Simulation summary

Formula & Case & Method & Remark & ΔG$_{ads}$ (harmonic approximation, 200 °C, 10 Pa) [eV] & ΔG$_{ads}$ (harmonic approximation, 300 °C, 10 Pa) [eV] & ΔG$_{ads}$ (harmonic approximation, 400 °C, 10 Pa) [eV] \\
\hline
Al(dmap)(CH3)2 adsorbed on Al-terminated NiAl(100) & dmap: 1-dimethylamino-2-propoxide & rev-vdW-DF2 & this method missed its lab check on binding energies; some starts fell apart, so it may be short-lived & -0.71 & -0.39 & -0.08 \\
cyclo[C(CCH2)CHCHCHCH] adsorbed on Co/Si-terminated CoSi2(110) & - & rev-vdW-DF2 & this method missed its lab check on binding energies & -1.42 & -1.09 & -0.77 \\
CH$_{3}$Cl adsorbate on Al/Cu-terminated θ-phase CuAl$_{2}$(101) & - & rev-vdW-DF2 & this method missed its lab check on binding energies & 0.73 & 0.93 & 1.12 \\
CH3CH2CH3 adsorbed on Pt(111) & - & optB88-vdW//rev-vdW-DF2 & the same calculation in rev-vdW-DF2 missed its lab check on binding energies & 0.56 & 0.78 & 0.99 \\